monoclinic HfO2 (P21/c), La on Hf's site next to Nb on Hf's site, charge +1, spin 1/2, about C1 symmetry, nucleus: Hf with 7 O at 2.02 to 2.22 Å, 2.22 Å from the atom with the most spin
functional: HSE06
remark: the isotropic part lacks core polarization
¹⁷⁷Hf principal hyperfine coupling constant (smallest in magnitude): -7.32 MHz
intermediate-magnitude principal value of the ¹⁷⁷Hf hyperfine tensor: -7.47 MHz
¹⁷⁷Hf A-tensor eigenvalue of largest magnitude: -8.50 MHz

substitutional Ga on the Si site near the Si(001) surface covered with Si₄O₅N₂, 1.6 Å into the amorphous Si4O5N2 from interface 2, at a site bonded to 1 N + 3 O
functional: HSE06
remark: one site in one model
net spin moment of the cell at charge -1: 0.00 Bohr magnetons
distance from the Ga atom to its nearest bonded neighbor, O, in the -1 charge state: 1.789 angstrom
IAO partial charge on Ga (charge state -1): 1.12 e

reaction SiH2I2* → SiH2I* + I* on Si-terminated IrSi(011) (axes b < a < c) precovered with 4.4 PF3 per nm², 1.57 nm² cell
functional: harmonic transition-state theory on rev-vdW-DF2
remark: this method missed its lab check on clean surfaces' barriers
log10 k_fwd (s⁻¹) at 200 °C: -1.5
log10 k_fwd (s⁻¹) at 300 °C: 0.7
log10 k_fwd (s⁻¹) at 400 °C: 2.3
decadic logarithm of the reactive sticking coefficient at 300 °C in the absence of blocking by the layer: -13.4

Zr segregant at the Σ11 (113)[1-10] STGB in fcc Rh, most stable site, one solute atom per 0.84 nm²
functional: r2SCAN
r_min(Zr–Rh) measured from the solute: 2.71 angstrom
Q_Bader(Zr solute): 1.75 e
site volume of the Zr solute from Voronoi tessellation: 15.1 Å³